DFT results

compound & case & method & remark & result \\
\hline
La,F-codoped monoclinic Hf$_{0.5}$Zr$_{0.5}$O$_{2}$ (P21/c) with La on 6.25% of cation sites and F on 3.12% of anion sites & cell and ions relaxed to zero stress, single Hf$_{15}$Zr$_{15}$La$_{2}$O$_{62}$F$_{2}$ SQS cell & HSE06 on r2SCAN+rVV10 geometries & not checked against measurements & ΔE$_{HOMO}$ relative to the polar Pca2_1 phase, aligned at the anions 0.00 eV; CBM position referenced to the CBM of the polar Pca21 phase, using anion alignment -0.18 eV \\
trimethylsilylated amorphous SiO$_{2}$ (2.1 OSi(CH3)3 nm⁻², 2.1 OH nm⁻²) & etch step (*O)3Si(OSi(CH3)3) + HCl(g) → (*O)2SiCl(OSi(CH3)3) + *OH (HCl breaking the Si-O back bond), at the Si atom initially coordinated to four O atoms at 1.59, 1.61, 1.65 and 1.65 Å, breaking the 1.65 Å bond, 1.45 nm² supercell & RPBE//r2SCAN+rVV10 & not checked against measurements; one patch of a glass that a learned potential made; one site of one small amorphous model & energy change on adsorption of the intact reactant (negative if bound) -0.01 eV; relative energy of the product (separated reactants = 0) -0.99 eV \\
one Rh atom adsorbed on Si(111) with each topmost Si atom capped by a single F & - & HSE06+D3(BJ)//r2SCAN+rVV10 & the same calculation in r2SCAN+rVV10 missed its lab check on metal adatoms; it lies within the top layers, so is no ordinary adatom; may depend on the cell and k-mesh; an idealized termination & E$_{ad}$, free-atom reference (negative for exothermic adsorption) -4.286 eV \\
Pca2₁ HfO$_{2}$ with 6.25% Bi on cation sites, compensated by vacancies on 1.56% of O sites & unstressed, one Hf$_{30}$Bi$_{2}$O$_{63}$ SQS, uniform polarization inversion, polar → tetragonal → reversed polar & r2SCAN+rVV10 & not checked against measurements; the tetragonal structure is distorted & energy barrier to polarisation reversal, ΔE$_{b}$ 87.0 meV per formula unit; ΔE between final and initial polarization states, E$_{final}$ − E$_{initial}$, with dopants kept on their original sites 48.0 meV per formula unit; P$_{s}$ = ΔP/2 along the c axis 48.2 μC/cm2 \\